First-principles data

Si₃N₄ (amorphous, surface F: 4.3 nm⁻², surface NH: 4.3 nm⁻²), etch step (*N)SiF3 + CF4(g) → *N(CF3) + SiF4(g) (CF4 breaking the last Si-N back bond; once the site has reacted with 2 HF), initial d(Si-F) = 1.57, 1.58, 1.58 Å and d(Si-N) = 1.67 Å at the reacting Si, 1.67 Å bond broken, cell area 1.16 nm² by r²SCAN+rVV10 (remark: not checked against measurements; its edge-sharing tetrahedra may be unusually reactive; one patch of a glass that a learned potential made; one site of one small amorphous model; the surface is metastable, as it has a lower form) => reaction energy (from the separated reactants to the separated products) -0.58 eV, reaction energy (from the separated reactants to the adsorbed products, before desorption) -0.95 eV, desorption energy of the gaseous product 0.37 eV
amorphous indium gallium zinc oxide with an atomic ratio of In:Ga:Zn = 2:1:2, O atom (bonded to 2 In and 2 Zn; 2.96 Å from the defect) at an O vacancy holding one H (charge +1; as H on metal; the missing O was bonded to 1 Ga and 3 Zn; nearest metals Zn at 2.0 Å, Zn at 2.2 Å, Ga at 2.3 Å, Zn at 2.7 Å and Zn at 3.3 Å) by HSE06 on r²SCAN geometries (remark: such values missed their lab check; a learned potential made the glass) => quadrupole coupling C_Q of ¹⁷O 3.90 MHz
zinc-blende GaP, Hᵢ–Hᵢ complex, tetragonal (D2d) defect with net charge 0 by PBEsol at r²SCAN's lattice => bond length H-H (at the defect, 64-site cell, one k-point) 0.779 Å
reaction IrCl(CO)3* → Ir(CO)3* + Cl* on Si-terminated IrSi(011) (axes b < a < c) precovered with 7.6 CH3 per nm², 1.57 nm² surface supercell by rev-vdW-DF2 (remark: this method missed its lab check on clean surfaces' barriers; the saddle has no imaginary mode on a rigid slab; the surface itself rearranges; the layer rearranges into a higher form than its reference, and a lower one may exist) => energy of the transition state relative to the gas-phase reactant 0.41 eV